compound, space group, case, functional, remark, result
Mo(110) (clean surface), -, "B atom (in B2H5; bonded to 4 H and B) of the adsorbed product of the step B2H6 → H* + B2H5* (B2H6 dissociates at its B-H bond), coverage 0.89 × 10¹⁴ cm⁻²", PBEsol ΔSCF on r²SCAN+rVV10 geometries, not checked against measurements; the product may have lower forms, "B 1s CLS (reference: B bonded to 4 H and B in B2H6 gas, adsorbate-free surface WF added) -3.55 eV"
wurtzite BeO, "P63mc, No. 186", "B incorporated on the Be sublattice, charge -3, atom: B with 1 O at 1.38 Å and 4 Be at 1.77 to 2.06 Å, part of the defect", r²SCAN ΔSCF, "such values missed their lab check, which had only other elements", "B 1s core-level binding energy shift relative to substitutional B on the Be site in charge state +1 -8.37 eV; initial-state component of the B 1s XPS chemical shift, referenced to boron substituting for beryllium in the +1 charge state -7.31 eV; final-state contribution to the B 1s core-level shift relative to B on the Be site in charge state +1 -1.06 eV"